## WHCl4 adsorbed on the W(110) surface
RPBE//rev-vdW-DF2 results
remark: the same calculation in rev-vdW-DF2 missed its lab check; some starts fell apart, so it may be short-lived
formation energy with W(s), HCl(g) and H2(g) as reference states: -3.95 eV

## Mo(CO)3 adsorbed on Mo(111)
RPBE//rev-vdW-DF2 results
remark: the same calculation in rev-vdW-DF2 missed its lab check
formation energy referenced to solid Mo and gas-phase CH4, H2O and H2: 3.57 eV

## CH3CHCHC adsorbed on the Ru(10-11) surface
rev-vdW-DF2 results
remark: this method missed its lab check
formation energy relative to CH4(g) and H2(g): 2.27 eV

## cyclo[C(CH)CHCHCHCH] adsorbed on Ir(211)
r2SCAN+rVV10//rev-vdW-DF2 results
remark: the same calculation in rev-vdW-DF2 missed its lab check
formation energy relative to CH4(g) and H2(g): 5.21 eV

## CH3CH(CH)O surface species on C54-TiSi2(131) with Si and Ti in the outermost layer (axis lengths a < b < c)
RPBE//rev-vdW-DF2 results
remark: the same calculation in rev-vdW-DF2 missed its lab check
E_f [CH4(g)/H2O(g)/H2(g) reference]: 2.55 eV

## adsorbed RhCl(CO) on Rh(111) with preadsorbed Cl at 3.0 atoms/nm², supercell area of 1.01 nm²
optB88-vdW//rev-vdW-DF2 results
remark: the same calculation in rev-vdW-DF2 missed its lab check on clean surfaces
ΔE_form, energy zero set by solid Rh and CH4, H2O, HCl and H2 gases: 0.24 eV
E_ads − E_ads(clean surface), positive if weaker: -0.01 eV

## atomic silicon on the aluminum-terminated (110) face of γ-TiAl
rev-vdW-DF2 results
remark: this method missed its lab check
formation energy relative to SiH4(g) and H2(g): -0.22 eV

## CH3C(CH2)NC(CH3)N on Al/Ni-terminated NiAl(110)
RPBE//rev-vdW-DF2 results
remark: the same calculation in rev-vdW-DF2 missed its lab check
E_f [CH4(g)/NH3(g)/H2(g) reference]: 6.97 eV

## SiH3SiH on δ-Ni2Si(100), Ni-terminated, in the b < a < c axis setting
optB88-vdW//rev-vdW-DF2 results
remark: the same calculation in rev-vdW-DF2 missed its lab check
formation energy relative to SiH4(g) and H2(g): -1.85 eV

## single Cl-for-O substitution in an amorphous oxide with cation composition In:Ga:Zn = 2:1:2, Fermi level at Ec, reference states 1/2 Cl2 and 1/2 O2, first shell of the O site before defect formation: Ga 1.94 Å, Zn 1.98 Å, Zn 1.99 Å, In 2.22 Å
HSE06 results
remark: a learned potential made the glass; not checked against measurements; one site in one model; in a larger cell the conduction band may take its electrons; includes a lasting rearrangement of the glass
defect formation energy, q = -1: 3.75 eV

## F occupying the oxygen site in underdense a-InGaZnO4 (ρ = 5.24 g cm⁻³), O site, pre-defect bonds 1.84/1.84 Å to Ga and 2.04 Å to Zn, EF = EC, vs. ½F2 and ½O2
HISS results
remark: a learned potential made the glass; not checked against measurements; one site in one model; the ion has left its site, so it's more like an interstitial near a neutral vacancy
defect formation energy, q = -1: 0.31 eV

## Ti(CH3CH(CH3)OH)(CH3CH(CH3)O)(NH) adsorbed on N/Ti-terminated TiN(100)
rev-vdW-DF2 results
remark: this method missed its lab check; some starts fell apart, so it may be short-lived
ΔE_form, energy zero set by solid Ti and CH4, H2O, NH3 and H2 gases: 1.03 eV

## substitutional F on the O site in amorphous Ga-Zn-O (Ga:Zn = 1:2), O site, pre-defect bonds 1.86/1.87 Å to Ga and 2.00 Å to Zn, EF = EC, vs. ½F2 and ½O2
HSE06 (relaxed in HSE06) results
remark: a learned potential made the glass; not checked against measurements; one site in one model
defect formation energy, q = +1: -0.15 eV

## Ta(CH3) adsorbed on the Al-terminated Al3Ta(110) surface
RPBE//rev-vdW-DF2 results
remark: the same calculation in rev-vdW-DF2 missed its lab check
formation energy with Ta(s), CH4(g) and H2(g) as reference states: 2.18 eV

## fluorine interstitial (F_i) in amorphous In2O3, fluoride site in the -1 state, F bound to 2 In (2.21, 2.34 Å), EF at the CB edge, ref. ½F2
r²SCAN results
remark: a learned potential made the glass; not checked against measurements; one site in one model
defect formation energy, q = -1: -2.63 eV

## CHNH2 adsorbed on Si-terminated ZrSi2(021) (axes c < a < b)
rev-vdW-DF2 results
remark: this method missed its lab check
E_f [CH4(g)/NH3(g)/H2(g) reference]: 0.66 eV

## SiOCH(CH2N(CH3)2)(CH3) at the Si-terminated NiSi2 (111) surface
RPBE//rev-vdW-DF2 results
remark: the same calculation in rev-vdW-DF2 missed its lab check
E_form relative to CH4, NH3, H2O, SiH4 and H2 gases: 5.85 eV

## single F-for-O substitution in an amorphous oxide with cation composition In:Ga:Zn = 1:3:2, ½F2 and ½O2 reservoirs, electron chemical potential at the CBM, O site with Ga/Zn/In bonds of 1.84/1.88/2.22 Å in the defect-free cell
r²SCAN results
remark: a learned potential made the glass; not checked against measurements; one site in one model
defect formation energy, q = +1: -0.72 eV
defect formation energy, q = -1: 0.55 eV

## F on O's site in amorphous In-Ga-Zn oxide (In:Ga:Zn = 1:4:1), at an O site originally bonded to Ga at 1.81 Å, Ga at 1.91 Å, In at 2.12 Å, Fermi level at the conduction band minimum, against ½F2 and ½O2
HSE06 (relaxed in HSE06) results
remark: a learned potential made the glass; not checked against measurements; one site in one model
defect formation energy, q = +1: -0.85 eV
defect formation energy, q = -1: 0.73 eV

## single F-for-O substitution in an amorphous oxide with cation composition In:Ga:Zn = 1:3:6, O site, original bond lengths 1.79 Å (Ga), 1.90 Å (Zn), 2.00 Å (Zn), Fermi energy at the CBM, relative to ½F2 and ½O2
HSE06 results
remark: a learned potential made the glass; not checked against measurements; one site in one model; a lower form of another sort isn't counted
defect formation energy, q = +1: -0.35 eV

## N on O's site in amorphous In-Ga-Zn oxide (In:Ga:Zn = 4:1:1), at an O site originally bonded to Ga at 1.85 Å, Ga at 1.87 Å, In at 2.13 Å, Fermi level at the conduction band minimum, against ½N2 and ½O2
HSE06 (relaxed in HSE06) results
remark: a learned potential made the glass; not checked against measurements, and a related check on crystals missed; one site in one model
defect formation energy, q = 0: 4.54 eV

## SiIN(C(CH3)(NCH(CH3)2))(CH(CH3)2)/CoSi2(111) (Si-terminated)
r2SCAN+rVV10//rev-vdW-DF2 results
remark: the same calculation in rev-vdW-DF2 missed its lab check
E_form relative to CH4, NH3, SiH4, HI and H2 gases: 4.28 eV

## CH3N(CH)CH adsorbed on Ni(111)
rev-vdW-DF2 results
remark: this method missed its lab check
E_f [CH4(g)/NH3(g)/H2(g) reference]: 3.36 eV

## SiClI2 adsorbed on the Si-terminated TiSi(210) surface (b < c < a)
r2SCAN+rVV10//rev-vdW-DF2 results
remark: the same calculation in rev-vdW-DF2 missed its lab check; some starts fell apart, so it may be short-lived
reaction energy of formation from gaseous HCl, SiH4, HI and H2: -4.26 eV